DFT results

Compound, Case, Theory, Remark, "E_b (positive if bound) vs. interstitial H 2.1 Å into amorphous Al2O3, E_F at the conduction band minimum of amorphous Al2O3 [eV]"
oxygen-vacancy–hydrogen complex near the interface of an amorphous Al2O3 film on amorphous SiO2, at a depth of 1.2 Å in amorphous Al2O3 from interface 1, HSE06, one site in one model; not checked against measurements, 0.70